DFT results

[r2SCAN molecular dynamics] N4Si3, primary Si recoil, structure: β-Si3N4, coordination: 4 N, cell: 182 atoms, temperature: 0 K, knock-on direction: [0.23 0.03 -0.26 1], angle from direction to a bonded neighbor: 60°, impact parameter: 1.2 Å to N 3.4 Å ahead, recoil energy: 35.7 eV, one trajectory: t(E_pot,max) = 49.1 fs, PKA displacement at the potential energy maximum = 3.66 Å, shortest N-N interatomic distance in the supercell during the trajectory = 2.45 Å, shortest N-Si interatomic distance in the supercell during the trajectory = 1.41 Å, shortest Si-Si interatomic distance in the supercell during the trajectory = 1.88 Å
[ωB97M-V/SMD//B3LYP-D4 with no outer waters] [Cu(C7H6N2)(H2O)2]⁺(aq), distorted T-shaped, singlet, ligand bound by 1 ring N, protonated at ring N; ligand, in any protonation state: benzimidazole: net atomic charge of copper from intrinsic atomic orbitals = 0.72 e, intrinsic atomic orbital charge on the benzimidazole ligand = 0.15 e, average H2O ligand charge (IAO) = 0.07 e, IAO partial charge of the most positively charged hydrogen atom = 0.441 e